Computed values

formula; space group; case; functional; remark; result
tetragonal HfZr2CN2; No. 107; (1 1 0) face, 9.2 Å thick film; DFT (PBE); -; density of electronic states g(E) within roughly 0.2 eV on either side of the Fermi level 0.204 states/eV per atom
trigonal TaNbN; No. 156; -; DFT (PBEsol); -; "density of electronic states g(E) within roughly 0.2 eV on either side of the Fermi level 0.380 states/eV per atom; Fermi velocity averaged over the Fermi surface 6.367 10⁵ m/s; G_Hill 131.4 GPa; Young's modulus E in the Hill approximation 339.2 GPa; elastic modulus C11 462.1 GPa; elastic modulus C12 127.8 GPa"
layered LiMoO2; No. 166; (11-20) face, 6.9 Å thick film; DFT-LDA; doubtful; density of electronic states g(E) within roughly 0.2 eV on either side of the Fermi level 0.178 states/eV per atom
monoclinic MoReS4; No. 12; sheet, 5 layers thick; DFT-LDA; -; density of electronic states g(E) within roughly 0.2 eV on either side of the Fermi level 0.449 states/eV per atom
φ-AgIn2; No. 140; (1 0 1) face, 8.9 Å thick film; WC; doubtful; density of electronic states g(E) within roughly 0.2 eV on either side of the Fermi level 0.348 states/eV per atom
ZrTe2; P-3m1; sheet, 5 layers; PBE+D3(BJ); -; density of electronic states g(E) within roughly 0.2 eV on either side of the Fermi level 0.336 states/eV per atom
AuAl; P21/m; (100) surface, 19.1 Å film; DFT (PBE); -; density of electronic states g(E) within roughly 0.2 eV on either side of the Fermi level 0.273 states/eV per atom
trigonal AuCoAs2; No. 164; -; DFT (PBE); -; "density of electronic states g(E) within roughly 0.2 eV on either side of the Fermi level 0.712 states/eV per atom; Fermi velocity averaged over the Fermi surface 4.017 10⁵ m/s"
cubic CaLaCd2; No. 225; (1 1 0) face, 8.1 Å thick film; DFT (PBEsol); -; density of electronic states g(E) within roughly 0.2 eV on either side of the Fermi level 1.003 states/eV per atom
SnGe3; C2/m; -; PBE+D3(BJ); -; density of electronic states g(E) within roughly 0.2 eV on either side of the Fermi level 0.085 states/eV per atom
monoclinic TiSnSe4; No. 10; sheet, 2 layers thick; PBE+D3(BJ); -; density of electronic states g(E) within roughly 0.2 eV on either side of the Fermi level 0.220 states/eV per atom
monoclinic FeNiP4; No. 10; (1 1 0) face, 7.5 Å thick film; r2SCAN meta-GGA; doubtful; density of electronic states g(E) within roughly 0.2 eV on either side of the Fermi level 0.352 states/eV per atom
cubic GdLi; No. 221; (1 1 0) face, 5.2 Å thick film; r2SCAN+D4; doubtful; "density of electronic states g(E) within roughly 0.2 eV on either side of the Fermi level 0.864 states/eV per atom; spin polarization P close to the Fermi level 43.81 %"
C40 NbSi2; P6222; -; DFT (PBE); -; density of electronic states g(E) within roughly 0.2 eV on either side of the Fermi level 0.381 states/eV per atom
cubic PbGe; No. 216; (1 1 0) face, 9.1 Å thick film; DFT-LDA; doubtful; density of electronic states g(E) within roughly 0.2 eV on either side of the Fermi level 0.164 states/eV per atom
rhombohedral CoNiSi4; No. 166; (11-20) face, 3.8 Å thick film; DFT-LDA; -; density of electronic states g(E) within roughly 0.2 eV on either side of the Fermi level 0.511 states/eV per atom
rhombohedral Ta2BP; No. 166; (11-20) face, 5.0 Å thick film; r2SCAN+rVV10; -; density of electronic states g(E) within roughly 0.2 eV on either side of the Fermi level 0.526 states/eV per atom
fluorite-type cobalt disilicide; No. 225; (1 1 1) face, 15.3 Å thick film; optB86b-vdW; -; density of electronic states g(E) within roughly 0.2 eV on either side of the Fermi level 0.472 states/eV per atom
monoclinic Fe3CoNi2; No. 12; -; DFT (PBEsol); -; "density of electronic states g(E) within roughly 0.2 eV on either side of the Fermi level 0.896 states/eV per atom; spin polarization P close to the Fermi level -61.13 %; maximum local spin moment 2.609 μB"
hexagonal NbCrGe; No. 189; -; DFT (PBEsol); -; density of electronic states g(E) within roughly 0.2 eV on either side of the Fermi level 0.562 states/eV per atom
hexagonal Nb3VN4; No. 187; (11-20) face, 7.3 Å thick film; DFT (PBEsol); -; density of electronic states g(E) within roughly 0.2 eV on either side of the Fermi level 0.576 states/eV per atom
orthorhombic CoAgCu3; No. 44; (0 1 0) face, 7.2 Å thick film; revPBE; -; "density of electronic states g(E) within roughly 0.2 eV on either side of the Fermi level 0.830 states/eV per atom; spin polarization P close to the Fermi level -66.40 %; maximum local spin moment 1.856 μB"
trigonal Sn2Si3C4Ge; No. 156; -; revPBE; -; density of electronic states g(E) within roughly 0.2 eV on either side of the Fermi level 0.104 states/eV per atom
trigonal Hf2TeSe3; No. 164; sheet, 2 layers thick; PBE+D3(BJ); doubtful; density of electronic states g(E) within roughly 0.2 eV on either side of the Fermi level 0.097 states/eV per atom